DFT results

1. SrSn2As2(0001)/ZrTe(10-11) junction: r2SCAN+rVV10 shortest interatomic distance across the interface 2.92 Å
2. La4Ti3O12(10-14)/SrBi2Ta2O9(100) junction: r2SCAN+rVV10 shortest interatomic distance across the interface 2.09 Å, interfacial dipole energy -1.73 eV